Calculations on the N(O) defect (site 1 of 4) in K2 O6 Si2 Zn1 (space group C222_1) (1 of 24 replaced) with DD-r2SCANH yield a calculated HOMO-LUMO energy gap ΔEHL of 5.711 eV, a M_tot per cell of 1 Bohr magnetons and a maximum spin magnetic moment on a single atom of 0.633 Bohr magnetons.
Calculations on Mn1 Pd5 Si1 (space group P4/mmm) with GGA-PBEsol yield a density of states within about 0.4 eV of the Fermi energy of 0.442 states/eV per atom, a spin polarisation near the Fermi level of 20.62 % and a maximum spin magnetic moment on a single atom of 3.874 Bohr magnetons.